[r²SCAN] melt-quenched amorphous InGaZnO4 (quench rate 3 K/ps), Ga atom (neighbours O at 1.80, 1.81 and 1.88 Å; H at 1.61 Å; nearest metal Ga at 3.01 Å; 1.61 Å from the defect) at an O vacancy holding one H (charge +1; as H on metal; the missing O was bonded to 2 In and 1 Ga; nearest metals Ga at 1.8 Å, In at 2.0 Å, In at 2.4 Å, Zn at 3.2 Å and Zn at 3.3 Å) (remark: such values missed their lab check; a learned potential made the glass): nuclear quadrupole coupling constant C_Q of ⁷¹Ga = -16.3 MHz, quadrupole asymmetry parameter η = 0.47